| crystal | space group | system | method | result |
|---|---|---|---|---|
| Sr2TiTaO6 | P4/mmm | Na substituting for Sr, 1 in 8 | PBE | substitution energy 1.37 eV |
| HgZnS2 | R3m | (11-20) surface, 4.0 Å film | PBE+D3(BJ) | electron affinity χ 4.11 eV |
| TiCo | P4/mmm, No. 123 | - | PBE | V/N 13.2 Å^3/atom |
| BaHfZn2(1 1 0) surface | P4/mmm, No. 123 | 7.5 Å thick film | PBE | work function 2.81 eV |
| Zr3Ga2(1 0 0) surface | P4/mbm, No. 127 | 7.3 Å thick film | PBEsol | computed band-gap energy 0.00 eV |
| Ga2AlP3 | P3m1 | (11-20) surface, 7.8 Å film | HSE06@PBE | electron affinity χ 3.94 eV |
| SnPtS4 | P2/m | sheet, 3 layers | LDA | electron affinity χ 4.98 eV |
| rock salt BaS(1 1 0) surface | Fm-3m, No. 225 | 17.8 Å thick film | SevenNet-l3i5 (machine-learned potential) | surface energy σ 0.58 J/m^2 |
| MoPt2Si3 | Pmc21, No. 26 | point defect Ge_Si (next to 1 Mo, 5 Pt and 2 Si), site fraction 1/12 | PET-OMat-S (machine-learned potential) | substitution energy 0.56 eV |
| PdAg2 | C2/m | - | MACE-MPA-0 (machine-learned potential) | E_f -0.05 eV atom⁻¹ |
| ScAlO3(0 0 1) surface | C2/m, No. 12 | 12.8 Å thick film | SevenNet-l3i5 (machine-learned potential) | surface energy σ 0.97 J/m^2 |
| B20 NiSi(0 0 1) surface | P213, No. 198 | 4.5 Å thick film | PET-OMat-S (machine-learned potential) | surface energy σ 0.93 J/m^2 |